Q: What does HSE06 (partly with r²SCAN force constants) + T-matrix and Boltzmann transport give for Mg_C in 4H-CSi in P6₃mc (4H polytype, quasi-cubic (k) C site, charge +2, 2 unpaired electrons, Mg relaxed off the site, no free-carrier scattering, averaged over directions) (remark: the same calculation in r2SCAN missed its lab check on dopants that give free carriers; the defect's scattering is probably a little low; leaves out scattering by the defect's spin or reorientation; may not be converged in the phonon mesh; from a small supercell, whose images affect the defect strongly)?
A: The threshold defect concentration (10% decrease in lattice thermal conductivity κ_lat, 300 K) is 2.2e+18 cm⁻³ and the threshold defect concentration (50% decrease in lattice thermal conductivity κ_lat, 300 K) is 3.8e+19 cm⁻³.